## magnesium mercury zinc telluride (MgHgZnTe3) (Cm)
HSEsol results
calculated band gap: 1.53 eV